| compound | symmetry | case | method | result |
|---|---|---|---|---|
| Ge-I | - | - | r2SCANh | ΔH$_f$ 0.0 eV/atom |
| DySbSeTe$_2$ | R-3m, No. 166 | - | r2SCAN+rVV10 | ΔH$_f$ -1.0 eV/atom |
| AgGa2AsSe2 | I-4m2 | - | r²SCAN | mean atomic volume 24 Å^3/atom |
| Rb2LiAlH6 | P-3m1, no. 164 | - | r2SCANh | net magnetization 0.0 μ_B/atom |
| As$_{32}$Be$_{16}$BiGe$_{15}$ | P-4, No. 81 | - | r2SCANh | volumetric mass density 5.01 g/cm3; E$_{hull}$ (compound itself excluded from the hull) 25 meV atom⁻¹ |
| Br$_8$K$_2$Sr$_3$ | C2, No. 5 | - | r2SCAN+U ΔSCF, scaled to measurement | first 4f-to-5d absorption energy E$_{abs}$ of Ce(III) 3.37 eV; Ce³⁺ 5d → 4f emission band position 3.25 eV |
| Ge$_4$Rh$_6$Sr | P-6m2, No. 187 | - | r²SCAN | average surface energy of the equilibrium crystal shape 1.63 J m⁻²; Wulff area fraction of the main facet family 47 %; ECS flatness 1.049; elongation of the Wulff shape 1; sphericity of the equilibrium crystal shape 0.96; formation energy of a 5 nm nanoparticle -0.481 eV/atom |
| Cs$_2$K$_2$O$_5$Te | P4$_2$/mnm, No. 136 | $\mathrm{C_{i}}$ defect | r²SCAN | lattice volume expansion due to a single carbon interstitial 31.1 Å^3; difference in total cell magnetic moment (with minus without one interstitial C atom) 0.00 Bohr magnetons |